Computed values

According to HSE06, an interstitial Cl atom in galena (lead(II) sulfide) has a r_min(Cl–Pb), charge state q = -1 of 2.79 angstrom.